{"compound": "loss of one I atom from adsorbed SiClI₂ to the surface, forming SiClI* and I*, on Si-terminated Mo₅Si₃(110)", "method": "optB88-vdW//rev-vdW-DF2", "remark": "the same calculation in rev-vdW-DF2 missed its lab check; further bonds break past the saddle", "energy barrier for the surface reaction from the adsorbed initial state [eV]": 0.16}
{"compound": "ditungsten carbide", "space_group": "P3̄1m", "system": "interstitial F, ground-state configuration, F adjacent to 8 C and 6 W", "method": "DFT (r2SCAN)", "QTAIM atomic charge q(F) [e]": -0.84, "F Bader volume [Å^3]": 8.7}